Computed values

At the hybrid DFT (HSE06) level, monoclinic AuAl intermetallic (P2₁/m, No. 11) (remark: not checked against measurements) shows a ballistic-limit conductance per cross-sectional area, current crossing the (111) plane of 0.534 ×10¹⁵ S/m² and a mean ballistic G/A, averaged over all planes of 0.546 ×10¹⁵ S/m².

At the DFT-PBEsol level, rhombohedral La₂Ir₇ intermetallic (R3̄m, No. 166) (r2SCAN structure) shows a ballistic-limit conductance per cross-sectional area, current crossing the (0001) plane of 0.387 ×10¹⁵ S/m², a ballistic-limit conductance per cross-sectional area, current crossing the (101̄0) plane of 0.492 ×10¹⁵ S/m², a ballistic-limit conductance per cross-sectional area, current crossing the (112̄0) plane of 0.502 ×10¹⁵ S/m² and a ballistic-limit conductance per cross-sectional area, current crossing the (101̄1) plane of 0.493 ×10¹⁵ S/m².

At the r²SCAN + SOC level, tetragonal molybdenum germanide (Mo₅Ge₃) (I4/mcm, No. 140) (r2SCAN structure) shows a ballistic-limit conductance per cross-sectional area, current crossing the (001) plane of 0.492 ×10¹⁵ S/m², a ballistic-limit conductance per cross-sectional area, current crossing the (100) plane of 0.421 ×10¹⁵ S/m², a ballistic-limit conductance per cross-sectional area, current crossing the (110) plane of 0.393 ×10¹⁵ S/m², a ballistic-limit conductance per cross-sectional area, current crossing the (101) plane of 0.471 ×10¹⁵ S/m² and a ballistic-limit conductance per cross-sectional area, current crossing the (111) plane of 0.460 ×10¹⁵ S/m².

According to hybrid DFT (HSE06), tetragonal lanthanum palladium antimonide (LaPdSb₂) (P4/nmm, No. 129) (r2SCAN structure) (remark: without dispersion, so weakly bound layers or chains may lie too far apart) has a ballistic-limit conductance per cross-sectional area, current crossing the (001) plane of 0.198 ×10¹⁵ S/m², a ballistic-limit conductance per cross-sectional area, current crossing the (100) plane of 0.485 ×10¹⁵ S/m², a ballistic-limit conductance per cross-sectional area, current crossing the (110) plane of 0.468 ×10¹⁵ S/m², a ballistic-limit conductance per cross-sectional area, current crossing the (101) plane of 0.452 ×10¹⁵ S/m² and a ballistic-limit conductance per cross-sectional area, current crossing the (111) plane of 0.450 ×10¹⁵ S/m².